| Formula | Theory | First-electron relaxation energy [eV] | Optical ionization energy of the first trapped electron [eV] |
|---|---|---|---|
| four-coordinate vacancy next to Al in HfO2 (Δμ(O) = −3 eV) | VASP (PBEsol, Makov-Payne) | 1.21 | 2.31 |